β-ZrF4(100) surface, reaction Zr(CH3)2* + F* + Al(CH3)3(g) → Zr(CH3)3* + AlF(CH3)2(g) at a top Zr atom (originally bonded to 6 F), 1.54 nm² supercell; rev-vdW-DF2//r2SCAN+rVV10 (remark: not checked against measurements); energy change on ligand uptake 0.94 eV
ligand-exchange intermediate for MoO2I2(g) + BH3(g) → MoH(O)2I(g) + BH2I(g), singlet, whose only reacting bonds are the old Mo-I and the new Mo-H, off the path; PBE0-D3(BJ)//ωB97X-D3(BJ) (remark: not checked against measurements); relative enthalpy at 298 K (vs. separated reactants) -114.0 kJ/mol
methylated amorphous SiO2 (a model of SiOCH), with 2.8 Si-CH3 and 1.4 OH per nm², reaction O-H* + Ru(dmpd)2 → O-Ru(dmpd)* + Hdmpd (Ru(dmpd)2 = bis(2,4-dimethylpentadienyl)ruthenium) at a full inhibitor layer of bis(dimethylamino)dimethylsilane (bound by SiMe2(NMe2)2 + H* → SiC4H12N* + C2H7N; 0.7 per nm²), 1.45 nm² cell; rev-vdW-DF2//r2SCAN+rVV10 (remark: not checked against measurements; a higher saddle may lie on the way; from a constrained structure, not a true saddle; one patch of a glass that a learned potential made; the slab may have a lower form; the true top may be higher); transition-state energy relative to the separated reactants 2.25 eV; energy barrier with respect to the adsorbed state 2.91 eV; transition-state destabilization by the inhibitor (positive if raised), inhibited minus uninhibited surface at their respective best sites 1.75 eV
yttrium- and fluorine-doped tetragonal ZrO2 (space group P42/nmc) with Y on 12.5% of the cation sites and F on 6.25% of the anion sites, σ = 0, single SQS configuration, Zr28Y4O60F4; r2SCAN+rVV10; Q_Bader(Y), mean 2.28 e; Q_Bader(Zr), mean 2.70 e; Q_Bader(O), mean -1.35 e; Q_Bader(F), mean -0.82 e
non-crystalline SiCN hydrogenated to 21 at.% H (cell formula Si46N32C26H28), one NO molecule; rev-vdW-DF2 on r2SCAN+rVV10 geometries (remark: not checked against measurements; the glass is a bond-switching model; the search can miss sites where the gas takes an electron or reacts; for the intact gas, which may also react with the glass; in some cells the gas is partly an ion, which semilocal DFT favours, or another electronic state may be lower); energy of solution at the energetically preferred site (w.r.t. the free gas, negative means bound, median of 5 model cells) -0.36 eV
tetragonal PbTiO3(001) film (space group P4mm) between two short-circuited SrO-terminated SrIrO3(001) electrodes, thickness 17 cation planes, terminated by TiO2, SrIrO3 in the cubic perovskite structure strained to match the ferroelectric, abrupt junctions, single-domain state; r2SCAN+rVV10 (remark: the same calculation in HSE06 missed its lab check; carriers spilled into the film in r2SCAN+rVV10, so barriers and fields reflect a pinned band edge, not the interface); electron Schottky barrier height with polarization pointing away from the interface 1.42 eV; conduction-band offset from the electrode Fermi level (P toward the interface) -0.08 eV; hole barrier height for polarization directed away from the interface 0.53 eV; E_F − E_V at the interface that the polarisation points towards 2.03 eV
Ir(C5H7O2)3 adsorbed on the (111) facet of Ir, acac: acetylacetonate; RPBE//rev-vdW-DF2 (remark: the same calculation in rev-vdW-DF2 missed its lab check); adsorption energy (negative values indicate binding) 1.53 eV; E_f (vs. Ir(s), CH4(g), H2O(g), H2(g)) 21.74 eV
H diffusion in fcc Rh along the Σ3 (111) symmetric tilt grain boundary with tilt axis [1-10]; DFT (PBEsol) (remark: the same calculation in r2SCAN missed its lab check); activation energy for migration of interstitial H along [1-10] 0.46 eV; activation energy for migration of interstitial H along [11-2] 0.46 eV